DFT results

compound & space group & case & method & remark & theoretical widest band gap in the vicinity of the Fermi level [eV] \\
\hline
Hg2Mo2O7 & P-1 & Ag substituting for Hg (site 2 of 2), 1 in 8 & DD-r2SCANH & doubtful & 1.575 \\